First-principles data

Crystal, Symmetry, Functional, Spin polarization of the current (negative for minority spin) [%], Lowest plasma frequency ωp along any direction [eV], Plasma frequency maximized over polarization directions [eV], Electron mean free path–resistivity product λρ_0 [10⁻¹⁶ Ω m²], Resistivity–mean free path product along the most favorable axis [10⁻¹⁶ Ω m²], (ρλ)_max (worst axis) [10⁻¹⁶ Ω m²]
Sc3Hf3OsSb2, P-62m, DFT (r2SCAN), 9, 1.79, 3.42, 19.6, 10.7, 33.5